DFT results

Stillinger-Weber (force field) gives Cd5S3Te2 (R3m, #160) an isotropic shear modulus μ (Hill approximation) of 27.92 GPa, an E_Hill of 70.79 GPa, a second-order elastic constant C11 of 86.51 GPa, a second-order elastic constant C12 of 31.19 GPa, a second-order elastic constant C13 of 30.85 GPa and a second-order elastic constant C33 of 99.67 GPa. SevenNet-l3i5 (machine-learned potential) predicts that NiPtAl2 (P4/mmm, #123) (uniaxial strain ε = +1.6% along [001]) (remark: doubtful: it relaxed to a cell whose proportions differ from the given one's by over 8%) has a volume per atom of 13.5 A^3/atom.